Simulation summary

At the DFT-HSE06 level, SrLi2SiSSe3 in Cm, monoclinic shows a mean electron effective mass of 0.40 m_e.
At the QSGW level, SrCd2TeO6 in R-3, rhombohedral shows a computed smallest direct gap of 4.571 eV.
According to LAK, η-Hf3N2 in R-3m, rhombohedral has a density of states within about 0.2 eV of the Fermi level of 0.227 states/eV per atom.
According to PET-MAD-S 1.6 (machine-learned potential), V2PdAsS4 in P-3m1, trigonal (remark: without LO-TO splitting) has a highest zone-center phonon frequency of 479 cm-1.
At the DFT-HSE06 level, In4AlPAs4 in Imm2, orthorhombic (at 1.5 gigapascals) shows a longest distance from In to its first shell of neighbours of 2.616 Å and a change in volume of -2.223 %.
At the r2SCAN+D3(BJ) level, carbon ditelluride (CTe2) in Pa-3, cubic (at 6 gigapascals) (remark: without LO-TO splitting) shows a highest zone-center phonon frequency of 1100 cm-1.
According to rMS-RPBEl, Ti3Co2Cu in P4/mmm, tetragonal (biaxially strained by +3% in the (001) plane) has a density of states within about 0.2 eV of the Fermi level of 0.695 states/eV per atom, a spin polarisation near the Fermi level of 31.93 % and a largest spin moment on one atom of 1.394 μB.
According to PBEsol+SOC, TiGeO4 in I-4m2 has a hole mass (harmonic mean over directions) of 1.830 m_e.
According to DFT-HSE06, TiIrAs in F-43m, cubic (at the lattice parameters of TiCoAs) has a computed smallest direct gap of 2.870 eV.
At the PET-MAD-S 1.6 (machine-learned potential) level, A15 Mo3Sn in Pm-3n (-1.6% biaxial strain in the (110) plane) shows a lowest optical phonon at the zone centre (negative if imaginary) of 107.4 cm⁻¹.
At the DFT-PBEsol level, Li2LaLuTe4 in P2/m, monoclinic (remark: doubtful) shows a static dielectric constant of 21.5.
At the vdW-DF2 level, Sc3H2FBr3I3 in Cm (remark: doubtful) shows a hole mass (harmonic mean over directions) of 0.888 m_e.
According to vdW-DF3-opt1, Ta3Tl in P4/mmm (at 1.5 GPa) has a volume of 18.6 Å³/atom.
According to DFT-PBEsol, MgAgAsO4 in Cmcm, orthorhombic has a lowest optical phonon at the zone centre (negative if imaginary) of 51.18 cm⁻¹, a mean electronic relative permittivity of 4.080 and a long-wavelength refractive index (mean over directions) of 2.020.
At the LAK level, Li4NI in R-3m, rhombohedral shows a volume of 16.0 Å³/atom.
According to LAK, TaGe in P213, cubic has a density of states within about 0.2 eV of the Fermi level of 0.276 states/eV per atom.